lone Mo adatom on the Pd-alloyed Al(111) surface, with Pd in 25% of top-layer sites | r2SCAN+rVV10 (remark: functionals disagree on its spin; the added element's arrangement is assumed) | distance to the nearest Al atom (at the easiest hop's saddle): 2.50 Å | height above the clean surface's outermost atom (at the easiest hop's saddle): 1.76 Å | magnitude of its Hirshfeld spin moment (at the easiest hop's saddle): 3.17 μB
bare TiO2(110) in the rutile structure, ordered monolayer of the carboxylic acid C12H24O2 (R-COOH → RCOO* + H*, R = undecyl, H* on a surface anion), 2.61 molecules per nm², 1 per cell | rev-vdW-DF2 (remark: this kind of calculation missed its lab check; sensitive to the slab's thickness; such tilts were far too large) | tilt of the tails from the surface normal: 64 degrees
reaction H2* → 2 H* on Al/Ir-terminated IrAl(110) precovered with 2.9 N(CH3)2 per nm², 1.02 nm² cell | rev-vdW-DF2 (remark: not checked against measurements) | reaction energy (each species adsorbed separately): -1.36 eV
BN in F-43m, #216, vanadium-for-B substitution, net spin 0 μB at charge +2 and 1 μB at charge +1 | HISS | mass-weighted displacement ΔQ between the charge states (+2/+1): 0.56 amu^½ Å | largest displacement of an atom between the charge states (+2/+1): 0.05 Å
α-cristobalite SiO2(101) slab bearing 4.9 fluorine atoms per square nanometer, one impact of a neutral 50 eV Ar atom, incident along the normal, on a line that passes 0.67 Å from F 0.9 Å above the top and 1.21 Å from Si 0.6 Å below the top, slab at 0 K | r2SCAN molecular dynamics (remark: one trajectory, not a mean) | greatest depth of the Ar (below the host's highest atom, negative above it): 0.07 Å | closest approach of the projectile to any F atom: 1.40 Å | closest approach of the projectile to any O atom: 1.91 Å | closest approach of the projectile to any Si atom: 1.68 Å | greatest recoil energy of any of the slab's Si atoms: 12.51 eV | greatest recoil energy of any of the slab's O atoms: 5.66 eV
GaN(0001), with three F for every four top Ga atoms, ligand transfer F* + Hacac → acac* + HF, which hands acac to a top Ga atom (originally bonded to 3 N and 3 F), 1.40 nm² cell | rev-vdW-DF2//r2SCAN+rVV10 (remark: not checked against measurements; the polar slab has an unscreened field) | energy of the most strongly bound state found (relative to the separated reactants): -2.66 eV
Si2N2O in Cmc21, Cu on Si's site, net spin 2 μB at charge -1 and 1 μB at charge -2 | HISS | mass-weighted displacement ΔQ between the charge states (-1/-2): 1.17 amu^½ Å | largest displacement of an atom between the charge states (-1/-2): 0.10 Å
La2O3(0001) (hexagonal phase, clean surface), C atom (bonded to 3 H and Si; one of 2 alike) of intact adsorbed SiMe2(NMe2)2, coverage 0.83 per nm² | r2SCAN on r2SCAN+rVV10 geometries (remark: a little less sure, as it converged slowly) | Bader charge of C (with the core hole, counting its charge): -1.36 e | adsorbate's gain of Bader electrons with the core hole (which overstates the charge transfer): 0.16
Ga at the Σ7 (21-30)[0001] symmetric tilt grain boundary in hcp Ru, one solute atom per 0.61 nm² | RPBE (remark: only its sign in r2SCAN was checked against measurements; the host has moments that may be an artifact) | Rice-Wang change in the work of separation per solute atom (negative if embrittling) (solute left where the cleavage finds it): -0.83 eV
β-Ga2O3 in C2/m, C on O's site next to Zn on Ga's site, charge 0, at a 3-fold site of O and a 4-fold site of Ga, C1 symmetry, local vibrational mode: the only one, mainly a stretch of O-C | r2SCAN meta-GGA (remark: its lab check passed, but had no case like this; may lie within the host's longitudinal optical band) | harmonic wavenumber: 833 cm-1 | harmonic wavenumber (¹⁸O in place of ¹⁶O at an O 1.48 Å from the defect's C): 821 cm-1
gaseous VH(NHMe)2, name: hydridobis(methylamido)vanadium | ωB97M-V//ωB97X-D3(BJ) (remark: not checked against measurements) | adiabatic electron affinity: 0.72 eV
Al(CH3)2F/Pt(111) | detailed balance with unit sticking on rev-vdW-DF2 (remark: this method missed its lab check on binding energies; a bond is so stretched that an adsorbate may be little more than its pieces) | log10 of the desorption rate constant in s⁻¹ (200 °C): -5.8 | log10 of the desorption rate constant in s⁻¹ (300 °C): -1.7 | log10 of the desorption rate constant in s⁻¹ (400 °C): 1.2
the reaction Co(iPr-dad)2* → Co(CH3CH(CH3)NCHCNCH(CH3)CH3)(iPr-dad)* + H* on Co/Si-terminated CoSi(100) precovered with 20.5 Co per nm², 1.56 nm² cell, iPr-dad: 1,4-diisopropyl-1,4-diazabutadiene | harmonic transition-state theory on RPBE//rev-vdW-DF2 (remark: the surface itself rearranges; may include the slab's own magnetism; DFT didn't follow the whole path; may be too fast, as any rise to the separated fragments isn't counted) | log10 of the reaction probability per collision from the gas (300 °C): -11.8
non-crystalline In–Ga–Zn oxide with [In]:[Ga]:[Zn] = 2:3:1, Ga atom (with a share of the trapped electrons; neighbours O at 1.84, 1.92 and 1.93 Å; nearest metal In at 2.75 Å; 1.98 Å from the defect) at an O vacancy (charge 0; the missing O was bonded to 1 In, 1 Ga and 1 Zn; nearest metals In at 1.8 Å, Ga at 2.0 Å, Zn at 2.2 Å, In at 3.3 Å and In at 3.5 Å) | r2SCAN meta-GGA (remark: a learned potential made the glass; includes a lasting rearrangement of the glass) | gain of s electrons in the atom's sphere (relative to the same atom without the defect): 0.11
the reaction Ni(CH2CHCH2)2* → Ni(CH2CHCH2)(CH2CHCH)* + H* on Al/Ni-terminated NiAl(110) precovered with 6.4 CH3 per nm², 0.94 nm² cell | harmonic transition-state theory on r2SCAN+rVV10//rev-vdW-DF2 (remark: the same calculation in rev-vdW-DF2 missed its lab check on clean surfaces' barriers; the barrier may be far too high, as the path may not begin at the reactant's lowest pose; may be too fast, as any rise to the separated fragments isn't counted) | log10 of the forward rate constant in s⁻¹ (200 °C): 0.9 | log10 of the forward rate constant in s⁻¹ (300 °C): 2.8 | log10 of the forward rate constant in s⁻¹ (400 °C): 4.1 | log10 of the reaction probability per collision from the gas (300 °C, if the layer doesn't block it): -8.6
TiAl3 in I4/mmm, #139, vacancy-mediated Os diffusion, starting from Os on Al's site and a vacancy of Al, whose lowest pair has Os moved to Ti's site, rich limits set by the pure elements or spontaneous vacancies, ignoring other compounds | PBEsol on r2SCAN geometries (remark: the same calculation in r2SCAN missed its lab check; diffusion in real samples may be far faster) | activation energy of diffusion with equilibrium vacancies (Ti-rich): 2.91 eV | activation energy of diffusion with equilibrium vacancies (Al-rich): 3.45 eV
HfO2 in Pca21, F on O's site next to N on O's site, charge -1, spin 1/2, on the O site with 3 Hf at a mean 2.10 Å and the O site with 4 Hf at a mean 2.18 Å, about C1 symmetry, nucleus: Hf with 7 O at 2.06 to 2.25 Å, 3.15 Å from the atom with the most spin | HSE06 hybrid DFT (remark: hardly checked against measurements for such a metal; this charge is never the stable one; the electron may be partly the host's own; the orbital term is left out, and may be large; the isotropic part lacks core polarization) | isotropic ¹⁷⁷Hf hyperfine coupling a: -5.40 MHz | axial ¹⁷⁷Hf hyperfine coupling b (A∥ = a + 2b): 8.49 MHz
ordered Mg0.5Zn0.5Se in P-4m2, #115, Pb-for-Zn substitution, an ordered alloy | G₀W₀@r2SCAN + r2SCAN+rVV10 relaxation energies (remark: spin-orbit coupling matters here, and is left out; the host's gap may be too narrow; not converged with the cell's size; not checked against measurements) | transition level above valence band (+2/+1): 0.70 eV | transition level above valence band (+1/0): 1.28 eV
MgAl2O4 spinel, Si-for-Al substitution | DD-RSH-CAM | distance from the Si atom to its nearest neighbour, O (charge +1): 1.80 Å | displacement of the Si atom from the lattice site (charge +1): 0.00 Å | distance from the Si atom to its nearest neighbour, O (charge -1): 1.77 Å | displacement of the Si atom from the lattice site (charge -1): 0.11 Å
a-InZnO (In:Zn = 1:5), 12 In atoms, defect-free, quenched sample 5 | LAK on r2SCAN geometries (remark: such values missed their lab check, which had only other elements; a learned potential made the glass) | mean size of the quadrupole coupling C_Q of ¹¹⁵In (over all): 208 MHz | mean size of the quadrupole coupling C_Q of ¹¹⁵In (over the 3 bonded to 5 O): 236 MHz | mean size of the quadrupole coupling C_Q of ¹¹⁵In (over the 7 bonded to 6 O): 184 MHz
single Zr adatom on clean NiSi(010) (Pnma setting with b as the shortest axis) | rev-vdW-DF2 (remark: the same calculation in r2SCAN+rVV10 missed its lab check on metal adatoms; the adatom is metastable, as it's lower once it enters or rearranges the surface; the thin slab distorts; the surface is metastable, as it has a lower form) | adsorption energy from the free atom (negative if bound): -7.035 eV
CuZn in Pm-3m, #221, in shear on (112) along [-1-11], other stresses relaxed | r2SCAN meta-GGA | strain energy (at 1.4% shear strain): 0.1 meV/atom | strain energy (at 3.5% shear strain): 0.5 meV/atom | strain energy (at 4.4% shear strain): 0.9 meV/atom | strain energy (at 5.2% shear strain): 1.2 meV/atom | strain energy (at 5.7% shear strain): 1.4 meV/atom | strain energy (at 6.1% shear strain): 1.6 meV/atom
cubic Y2O3 in Ia-3, #206, Ni-for-Y substitution, charge +1, on the Y site with 6 O at 2.28 Å, atom: Y with 6 O at 2.22 to 2.33 Å, 4.0 Å from the defect | r2SCAN meta-GGA | Bader charge of Y (ground state): 2.20 e | change in the Bader charge of Y (from the perfect crystal): 0.00 e
(100) HfF4 surface, reaction Hf* + 4 F* + 3 Hacnac(g) → Hf vacancy + HfF(acnac)3(g) + 3 HF(g) (acnac = 4-iminopent-2-en-2-olate) at a top Hf atom (originally bonded to 6 F), 1.52 nm² cell | RPBE//r2SCAN+rVV10 (remark: r2SCAN+rVV10 missed its lab check on which materials etch) | overall reaction energy per atom removed: 2.32 eV
interstitial H in the near-interface region of the HfO2/GaN(0001) system, 2.4 Å into the GaN from interface 2, the N face, (000-1), of GaN against HfO2, bonded to 1 N at charge +1, bonded to 3 Ga at charge -1 | HSE06 hybrid DFT (remark: one site in one model) | net spin moment (charge state -1): 0.00 μB | length of the H atom's shortest bond, to Ga (charge state -1): 1.751 Å | intrinsic atomic orbital (IAO) charge of the H atom (charge state -1): -0.22 e
wurtzite AlN, Al vacancy neighboring a C-for-N substitution, net spin 0 μB at charge 0 and 1 μB at charge -1, in a metastable form at charge -1 | r2SCAN meta-GGA (remark: it has rearranged away from the named sites; one charge is never the lowest (negative U); the same atoms are lower as another defect; this method missed its lab check) | transition level above valence band (0/-1): 3.44 eV | transition level below conduction band (0/-1): 1.47 eV
a-InGaZnO4 (low density, 4.75 g/cc), H atom (neighbours In at 1.76 Å (which has 3 O), In at 2.37 Å (4 O); nearest O at 2.40 and 2.79 Å) at an O vacancy holding one H (charge 0; as H on metal; the missing O was bonded to 3 In; nearest metals In at 2.2 Å, In at 2.3 Å, In at 2.4 Å, Zn at 3.2 Å and In at 3.7 Å) | r2SCAN meta-GGA (remark: not checked against measurements; a learned potential made the glass; it may ionize in a larger cell; this form is never the stable one in HSE06) | isotropic ¹H hyperfine coupling: 17.5 MHz | principal ¹H hyperfine value (smallest in size): 15.4 MHz | principal ¹H hyperfine value (middle in size): 16.6 MHz | principal ¹H hyperfine value (largest in size): 20.4 MHz
interstitial F at the coincidence interface of tetragonal MoSi2(110) with Ru(0001), one solute atom per 1.24 nm², matched at 7:19 surface cells, rotated by 4.2°, Ru strained by 1.6% and 1.3% | DFT (PBEsol) (remark: the same calculation in r2SCAN missed its lab check; an idealized interface, with no sites tried inside the Ru; the conductor would break within itself first) | Rice-Wang change in the work of separation per solute atom (negative if embrittling) (solute on the Ru fracture surface): -3.35 eV
amorphous In-Ga-Zn oxide (In:Ga:Zn = 1:4:1), O atom (bonded to 1 In and 3 Ga; 2.76 Å from the defect) at an O vacancy holding one H (charge +1; as H on metal; the missing O was bonded to 3 Ga and 1 Zn; nearest metals Ga at 1.8 Å, Ga at 2.0 Å, Ga at 2.4 Å, Zn at 2.6 Å and Ga at 3.6 Å) | r2SCAN meta-GGA (remark: such values missed their lab check; a learned potential made the glass) | quadrupole coupling C_Q of ¹⁷O: 3.54 MHz | field-gradient asymmetry η: 0.57
elementary step Si(CH3)2(CHCH2)* → Si(CH3)(CHCH2)* + CH3* over Al/Cu-terminated η2-CuAl(001) with lattice axes ordered b < c < a | RPBE//rev-vdW-DF2 (remark: the saddle has no imaginary mode on a rigid slab; the surface itself rearranges) | activation barrier from the adsorbed reactant: 1.20 eV
non-crystalline In–Ga–Zn oxide with [In]:[Ga]:[Zn] = 3:2:1, In atom (neighbours O at 2.05, 2.22, 2.24, 2.38 and 2.42 Å; H at 1.80 Å; nearest metal Zn at 2.86 Å; 1.8 Å from the defect) at interstitial H (charge -1; as H on metal; nearest metals In at 1.8 Å, Ga at 2.4 Å, Ga at 2.9 Å, In at 2.9 Å and Zn at 3.0 Å) | r2SCAN meta-GGA (remark: such values missed their lab check, which had only other elements; a learned potential made the glass; usually not the lowest form at this charge) | quadrupole coupling C_Q of ¹¹⁵In: -444 MHz | field-gradient asymmetry η: 0.42
Hf in P63/mmc, Y migration by the vacancy mechanism, on Hf's site, paired with a vacancy of Hf | r2SCAN meta-GGA (remark: not checked against measurements) | migration barrier (in all three dimensions): 1.10 eV | top of the highest hop in which the guest moves (above the lowest guest-vacancy pair): 0.47 eV | solute-vacancy binding energy (positive if they attract): 0.21 eV